With DFT (LDA), we obtain for AuInSe2 (space group #156) a formation energy of -0.20 eV/atom.